formula & space group & functional & interband ε2 (0.5 eV) & interband ε2 (0.75 eV) & interband ε2 (1 eV) & interband ε2 (1.25 eV) & interband ε2 (1.5 eV) & interband ε2 (2 eV) \\
\hline
ScNiRhPd & Pmmm, No. 47 & r2SCAN meta-GGA & 26 & 41 & 36 & 21 & 21 & 21 \\
Sr3In3Ga8 & Immm, No. 71 & r2SCAN meta-GGA & 106 & 63 & 42 & 29 & 26 & 25 \\
Ti2PdN & P6_3/mmc, No. 194 & r2SCAN meta-GGA & 82 & 49 & 32 & 27 & 27 & 17 \\
Rh2ZnIn & Fm-3m, No. 225 & r2SCAN meta-GGA & 13 & 14 & 16 & 17 & 19 & 20 \\